{"formula": "Ru(0001)/a-SiO2/Ru(0001) stack with 1.1 extra O atoms per nm²", "case": "Ru vacancy (4.2 Å into the electrode from the electrode's outer plane; nearest its centre are Ru at 2.6 Å, Ru at 2.6 Å and Ru at 2.6 Å) in a stack", "xc": "PBEsol on r2SCAN geometries", "remark": "atoms' shifts narrowly missed their lab check; one small model of the interface", "mean initial-state Ru 3d core-level shift (CLS) in binding energy due to the defect for 4 atoms at 2.6 Å from its centre (lower in value of 2 inequivalent sets there) [eV]": -0.10, "initial-state ΔBE(Ru 3d) due to the defect (avg. of 2 atoms, higher ΔBE of 2 site types 2.6 Å from defect center) [eV]": -0.06, "initial-state Ru 3d BE shift due to the defect for the atom with the lower of 2 distinct values 2.7 Å from its center [eV]": -0.16, "initial-state ΔBE(Ru 3d) due to the defect (avg. of 4 atoms, higher ΔBE of 2 site types 2.7 Å from defect center) [eV]": -0.07, "initial-state shift in the 3d binding energy of one ruthenium atom caused by the defect centered 2.8 Å away [eV]": -0.14, "initial-state shift in the 3d binding energy of one ruthenium atom caused by the defect centered 3.7 Å away [eV]": -0.01}